Computed values

Compound, Symmetry, System, Functional, Remark, Result
4H-SiC, -, "V_{C}–S_{C} pair, global-minimum configuration found for each charge state", r2SCAN, not checked against measurements, "transition level ε(+/2+) measured from the VBM 1.14 eV; shift per unit pressure of the (+2/+1) defect level measured from the valence band edge, E_T − E_V -3 meV/GPa; pressure coefficient of the (+2/+1) transition level relative to the conduction band, as depth below the CBM 6 meV/GPa"
cuprite Cu₂O, -, "Hᵢ defect, spin-polarized, total moment 1 μB at charge state 0 and 0 μB at charge state -1, not the lowest-energy structure but a metastable one at charge state 0", DD-r²SCAN, -, transition level ε(-/0) measured from the VBM 1.01 eV; transition level ε(-/0) measured down from the CBM 1.13 eV
zinc-blende InP, -, "O_{P}–Be_{In} pair, global-minimum configuration found for each charge state", r2SCAN, one charge would lose its carrier to a band, "transition level ε(0/2+) measured from the VBM -0.11 eV; shift per unit pressure of the (+2/0) defect level measured from the valence band edge, E_T − E_V -147 meV/GPa; pressure coefficient of the (+2/0) transition level relative to the conduction band, as depth below the CBM 232 meV/GPa"
Al₇GaN₈, Cm, "Ptᵢ defect, alloy with an ordered atomic arrangement", DD-RSH-CAM, "a lower state may be missing; spin-orbit coupling matters here, and is left out; less sure for a partly filled d or f shell; a charge may not be stable; this method missed its lab check", transition level ε(2-/-) measured from the VBM 5.31 eV; transition level ε(2-/-) measured down from the CBM 0.68 eV
monoclinic As2Se3, P21/c, "Ir on As's site, on the 4e site with 3 Se neighbours at a mean 2.43 Å", HSE06, "a lower state may be missing; spin-orbit coupling matters here, and is left out; less sure for a partly filled d or f shell; a charge may not be stable", transition level ε(+/2+) measured from the VBM 0.15 eV; transition level ε(+/2+) measured down from the CBM 1.89 eV; transition level ε(0/+) measured from the VBM 0.21 eV; transition level ε(0/+) measured down from the CBM 1.83 eV; transition level ε(3-/2-) measured from the VBM 1.93 eV; transition level ε(3-/2-) measured down from the CBM 0.10 eV
rutile TiO₂, -, "Pd_{Ti} defect, μ_tot(q = -1) = 1 μB, μ_tot(q = -2) = 2 μB", HISS, depends on the cell's size; this method missed its lab check, transition level ε(2-/-) measured from the VBM 2.43 eV; transition level ε(2-/-) measured down from the CBM 1.73 eV
Dy2O3, Ia-3, interstitial Ag, r²SCAN with HSE06 band edges, a lower state may be missing; less sure for a partly filled d or f shell; the carriers may be the host's own; an unsure finite-size correction; a charge may not be stable; the host's gap may be too narrow, transition level ε(2+/3+) measured from the VBM 0.62 eV; transition level ε(2+/3+) measured down from the CBM 4.83 eV
alpha-Al2O3, R-3c, "Zn on Al's site next to interstitial H, in its lowest form at each charge", HSE06, not checked against measurements, "transition level ε(+/2+) measured from the VBM 0.37 eV; shift per unit pressure of the (+2/+1) defect level measured from the valence band edge, E_T − E_V -15 meV/GPa; pressure coefficient of the (+2/+1) transition level relative to the conduction band, as depth below the CBM 66 meV/GPa"
Al8SbAs7, F-43m, "Bi on Al's site, an ordered alloy, on the 16e site with 4 As neighbours at a mean 2.48 Å", HSE06, "spin-orbit coupling matters here, and is left out", transition level ε(0/+) measured from the VBM 0.72 eV; transition level ε(0/+) measured down from the CBM 0.94 eV
hexagonal MoTe₂, -, Er_{Mo} defect, HSE06, the carriers may be the host's own; not checked against measurements; 4f levels left out, transition level ε(-/0) measured from the VBM 0.40 eV; transition level ε(-/0) measured down from the CBM 0.81 eV; transition level ε(2-/-) measured from the VBM 0.74 eV; transition level ε(2-/-) measured down from the CBM 0.47 eV
Al₂MgO₄ spinel, Fd-3m, Rh_{Mg} defect, HSE06, less sure for a partly filled d or f shell; the host's gap may be too narrow, transition level ε(2+/3+) measured from the VBM 0.60 eV; transition level ε(2+/3+) measured down from the CBM 6.59 eV; transition level ε(+/2+) measured from the VBM 1.34 eV; transition level ε(+/2+) measured down from the CBM 5.84 eV; transition level ε(0/+) measured from the VBM 2.20 eV; transition level ε(0/+) measured down from the CBM 4.99 eV
Al₃YN₄, Cm, "K_{Al} defect, ordered-alloy cell, site 2a, N coordination number 4, mean interatomic distance to these N atoms 1.95 Å", G₀W₀@r²SCAN + r²SCAN relaxation energies, an unsure finite-size correction; the host's gap may be too narrow; not converged with the cell's size; not checked against measurements, transition level ε(3+/4+) measured from the VBM 1.13 eV